Computed values

Formula  Symmetry  Functional  Calculated E_g [eV]
NaCaBiF6  P3, trigonal  HSE06  6.51